First-principles data

adsorbate-free AlAs(110), neutral Si atom on As's site, 1.36 nm² surface cell | r²SCAN+rVV10 | Bader charge of Si in the topmost layer -1.82 e | q(Si) from Bader partitioning, layer 3 -2.10 e | QTAIM charge of the Si atom in the fourth atomic layer -2.20 e | Bader charge of the Si atom in the sixth atomic layer -2.21 e
cubic Sc2O3, Si substituting for O | DFT (r2SCAN) | Bader charge on Si for defect charge state q = +6 3.31 e | Bader charge on Si for defect charge state q = +4 1.88 e | Bader charge on Si for defect charge state q = +3 1.84 e | Bader charge on Si for defect charge state q = 0 -0.58 e | Bader charge on Si for defect charge state q = -1 -0.92 e | Bader charge on Si for defect charge state q = -2 -1.55 e